{"formula": "cubic BeTi2O4", "sg": "Fd-3m", "xc": "DFT (PBE)", "mass per unit volume [g/cm^3]": 4.27, "E_compound − E_competing phases [meV atom⁻¹]": 67, "cohesive energy [eV/atom]": 6.60, "DOS at E_F [per eV per atom]": 0.50}
{"formula": "KPd2F6", "sg": "R-3", "case": "transition: Néel", "xc": "r2SCAN linear response, Monte Carlo", "Néel point calculated by the linear-response method [K]": 485}